Calculations on Zn2Fe6CN [No. 12] with r2SCAN yield a field gradient Vzz (N) of 0.55 ×10²¹ V/m², a field gradient's asymmetry (N) of 0.33, a quadrupole coupling size (N) of 0.270 MHz and a highest NQR line (N) of 0.225 MHz.

With r2SCAN, we obtain for Ra2CaRuO6 [Fm-3m] a field gradient Vzz (Ra) of -4.73 ×10²¹ V/m², a field gradient's asymmetry (Ra) of 0.00, a field gradient Vzz (Ca) of -0.21 ×10²¹ V/m², a field gradient's asymmetry (Ca) of 0.00, a quadrupole coupling size (Ca) of 0.203 MHz and a highest NQR line (Ca) of 0.044 MHz.

Calculations on CoMnScC2 [No. 119] with r2SCAN yield a field gradient Vzz (Sc) of -2.58 ×10²¹ V/m², a field gradient's asymmetry (Sc) of 0.00, a quadrupole coupling size (Sc) of 13.7 MHz, a highest NQR line (Sc) of 2.94 MHz, a field gradient Vzz (Mn) of 4.90 ×10²¹ V/m² and a field gradient's asymmetry (Mn) of 0.00.

Calculations on ordered SrGa0.25Al0.75 [No. 25] with r2SCAN yield a field gradient Vzz (Ga) of -4.19 ×10²¹ V/m², a field gradient's asymmetry (Ga) of 0.39, a quadrupole coupling size (Ga) of 17.3 MHz and a highest NQR line (Ga) of 8.88 MHz.

Calculations on Y8GeTe4S3 [R-3m] with r2SCAN+rVV10 yield a field gradient Vzz (S) of 0.75 ×10²¹ V/m², a field gradient's asymmetry (S) of 0.45, a quadrupole coupling size (S) of 1.25 MHz and a highest NQR line (S) of 0.647 MHz.

With r2SCAN+rVV10, we obtain for Pb2Cs5S4 [No. 12] a field gradient Vzz (Pb) of 37.9 ×10²¹ V/m² and a field gradient's asymmetry (Pb) of 0.34.

Calculations on Cd(NO3)2·4H2O [No. 43] with r2SCAN+rVV10 yield a field gradient Vzz (N) of -0.39 ×10²¹ V/m², a field gradient's asymmetry (N) of 0.93, a quadrupole coupling size (N) of 0.193 MHz, a highest NQR line (N) of 0.189 MHz, a field gradient Vzz (Cd) of 8.10 ×10²¹ V/m² and a field gradient's asymmetry (Cd) of 0.11.

Calculations on BaAg2F8 [I422] with r2SCAN yield a field gradient Vzz (Ag) of -20.7 ×10²¹ V/m², a field gradient's asymmetry (Ag) of 0.07, a field gradient Vzz (Ba) of -7.31 ×10²¹ V/m², a field gradient's asymmetry (Ba) of 0.00, a quadrupole coupling size (Ba) of 41.7 MHz and a highest NQR line (Ba) of 20.9 MHz.

Calculations on MnF5 [No. 62] with r2SCAN+U+rVV10 yield a field gradient Vzz (Mn) of 6.64 ×10²¹ V/m², a field gradient's asymmetry (Mn) of 0.70, a quadrupole coupling size (Mn) of 53.0 MHz and a highest NQR line (Mn) of 14.7 MHz.

With r2SCAN, we obtain for SnPdAs2 [No. 12] a field gradient Vzz (Sn) of 20.2 ×10²¹ V/m², a field gradient's asymmetry (Sn) of 0.40, a field gradient Vzz (As) of -11.6 ×10²¹ V/m², a field gradient's asymmetry (As) of 0.26, a quadrupole coupling size (As) of 87.3 MHz and a highest NQR line (As) of 44.1 MHz.

With r2SCAN, we obtain for Ga5Cu2Mg5 [No. 12] a field gradient Vzz (Cu) of 2.38 ×10²¹ V/m², a field gradient's asymmetry (Cu) of 0.08, a quadrupole coupling size (Cu) of 12.7 MHz and a highest NQR line (Cu) of 6.35 MHz.

With r2SCAN+rVV10, we obtain for NbAg3F8 [No. 21] a field gradient Vzz (Nb) of 2.55 ×10²¹ V/m², a field gradient's asymmetry (Nb) of 0.47, a quadrupole coupling size (Nb) of 19.7 MHz and a highest NQR line (Nb) of 3.22 MHz.

With r2SCAN+rVV10, we obtain for Ba8Sb4OF2 [No. 139] a field gradient Vzz (O) of 5.84 ×10²¹ V/m², a field gradient's asymmetry (O) of 0.00, a quadrupole coupling size (O) of 3.61 MHz, a highest NQR line (O) of 1.08 MHz, a field gradient Vzz (F) of -2.16 ×10²¹ V/m² and a field gradient's asymmetry (F) of 0.00.

With r2SCAN, we obtain for La6ZnAl5 [Cmmm] a field gradient Vzz (Zn) of 0.57 ×10²¹ V/m², a field gradient's asymmetry (Zn) of 0.38, a quadrupole coupling size (Zn) of 1.67 MHz and a highest NQR line (Zn) of 0.489 MHz.

With r2SCAN+U, we obtain for FeGdCsO3 [No. 11] a field gradient Vzz (Cs) of 7.18 ×10²¹ V/m², a field gradient's asymmetry (Cs) of 0.53, a quadrupole coupling size (Cs) of 0.596 MHz, a highest NQR line (Cs) of 0.124 MHz, a field gradient Vzz (Gd) of -19.0 ×10²¹ V/m² and a field gradient's asymmetry (Gd) of 0.99.

With r2SCAN, we obtain for dizinc pyrophosphate (Zn2P2O7) [No. 5] a field gradient Vzz (Zn) of 5.52 ×10²¹ V/m², a field gradient's asymmetry (Zn) of 0.89, a quadrupole coupling size (Zn) of 16.3 MHz, a highest NQR line (Zn) of 4.39 MHz, a field gradient Vzz (P) of 4.60 ×10²¹ V/m² and a field gradient's asymmetry (P) of 0.86.